| Crystal | System | Theory | Remark | Result |
|---|---|---|---|---|
| clean (110) surface of tungsten | reaction HfCl4 → HfCl3* + Cl* at a full inhibitor layer of pyridine (bound by pyridine → C5H4N* + ½ H2; 4.7 per nm²), 1.48 nm² cell, gas at 10 Pa | transition-state theory on r2SCAN+rVV10 | not checked against measurements; the inhibitors move aside, over an unknown barrier; with estimated vibrations | log10 of the prefactor of the reaction from the adsorbed state in s⁻¹ (250 °C) 13.1 |
| bare Ru(0001) | reaction benzotriazole → C6H4N3* + H* (by N-H scission), 1.01 nm² cell, gas at 10 Pa | transition-state theory on r2SCAN+rVV10 | this method missed its lab check on sticking probabilities; with estimated vibrations | log10 of the prefactor of the reaction from the adsorbed state in s⁻¹ (250 °C) 13.4; log10 of the rate constant of the reaction from the adsorbed state in s⁻¹ (250 °C) 7.6 |